Calculated properties

Compound  Space group  experiment  Functional  Formation energy [eV atom⁻¹]
hexagonal AgZn5  P-62m, No. 189  -  r2SCAN+rVV10  -0.04
Pd2GaTe  Pmmn  -  r2SCAN  -0.43
cubic Gd3Ni6Al2  Im-3m, No. 229  -  r2SCAN  -0.48
tetragonal K2VF5  P4/mmm, No. 123  -  r2SCAN  -3.20
NaGeSbO5  C2/c  -  r2SCAN+rVV10  -1.86
monoclinic Fe2O2(TeO3)  P21/c, No. 14  -  r2SCAN+U  -1.50
In3SbTe2  P-3m1  -  r2SCAN+rVV10  -0.31
monoclinic RbThF5  C2/c, No. 15  -  r2SCAN  -4.09
trigonal Hf2Zr2O  P-3m1, No. 164  -  r2SCAN  -1.11
cubic Hf3PSe3  Pm-3m, No. 221  -  r2SCAN+rVV10  -1.32
Sc2HgN  P63/mmc  -  r2SCAN  -1.25
trigonal BiCuTe2  P3m1, No. 156  BiCuTe2 (phase not stated): formation enthalpy = -61.3 kJ/mol (298 K, EMF)  r2SCAN+rVV10  -0.15
orthorhombic Mn2V3O8  Pca21, No. 29  -  r2SCAN+U  -2.34
monoclinic Na3Mg2SbO6  C2/m, No. 12  -  r2SCAN+rVV10  -2.30
anorthite (CaAl2Si2O8)  P-1, No. 2  formation enthalpy = -4231.9 kJ/mol (anorthite, 298 K, calorimetry)  r2SCAN+rVV10  -3.27
Ca3Ni2Sn7  Cmmm  -  PBEsol  -0.48